GeSc₂Te₄ (#119) by LDA (remark: doubtful: the gap is so narrow that the bands may be crossed or inverted) → calculated E_gap 0.08 eV
KTaSe₃ (#221) by PBEsol → calculated E_gap 0.00 eV